| Crystal | Symmetry | System | experiment | Theory | Result |
|---|---|---|---|---|---|
| Cu3CoAl2O6 | P63/mcm | - | - | r2SCAN+U | shear modulus 81 GPa; modulus of elasticity 212 GPa |
| monoclinic ordered KGa0.5Al0.5Sn2 | Cc, monoclinic | temperature: 300 | - | r2SCAN meta-GGA | r2SCAN Boltzmann-transport lattice thermal conductivity κ_l along the best-conducting direction at room temperature 0.96 W m⁻¹ K⁻¹; isotopically pure average lattice thermal conductivity at room temperature (r2SCAN, BTE) 0.87 W m⁻¹ K⁻¹; τ_4ph⁻¹/τ_tot⁻¹ for heat-carrying modes (r2SCAN-BTE, T = 300 K) 16.2 %; Λ_50 at room temperature (phonon BTE, r2SCAN) 51.4 nm; lattice thermal conductivity along the a axis at room temperature from the Boltzmann transport equation with r2SCAN 0.95 W m⁻¹ K⁻¹; BTE-calculated b-direction phonon thermal conductivity κ_ph at room temperature in r2SCAN 0.88 W m⁻¹ K⁻¹ |
| cubic Sr3LaO4 | Pm-3m, cubic | wavelength: 555, thickness: 200 | - | DFT (PBEsol) | difference in %R between polarizations (λ = 555 nm) 0 points |
| hexagonal HoHCl2 | P6_3/mmc, hexagonal | - | - | r2SCAN+rVV10 | E_form -2.13 eV per atom |
| orthorhombic YBiTe3 | Fddd, orthorhombic | - | YBiTe3 (Bi2Te2S type, R-3m): density = 6.7 g/cm³ (X-ray density) | HSE06 hybrid DFT | computed E_g^dir 1.93 eV; calculated density 6.18 g cm⁻³; formation energy with respect to competing phases 30 meV per atom |
| monoclinic LiBa3CeMgCd4As7 | Pm, monoclinic | - | - | r2SCAN meta-GGA | calculated density 5.53 g cm⁻³; formation energy with respect to competing phases 39 meV per atom; cohesion energy 3.19 eV per atom |
| monoclinic Pb2WO5 | C2/m, monoclinic | - | - | r2SCAN+U | shear modulus 16 GPa; modulus of elasticity 41 GPa |
| Ca3Pd | Pnma | - | - | r2SCAN meta-GGA | B_0 29 GPa |